{"formula": "ordered SrMg0.5Zn1.5Ga2", "sg": "P-4m2", "xc": "DFT-r2SCAN", "enthalpy of formation [eV atom⁻¹]": -0.4}
{"formula": "SrCa2(PO4)2", "sg": "R-3m", "xc": "DFT-r2SCAN", "valence-band hole effective mass within the ab plane [mₑ]": 4.3, "mh* (∥ c) [mₑ]": 2.2}